First-principles data

Within DFT (PBEsol), Pd5Pt3GeSi7 (Pm) is found to have a Pt–neighbour distance averaged over the 10 closest atoms of 2.660 Å and a Pd–neighbour distance averaged over the 10 closest atoms of 2.666 Å.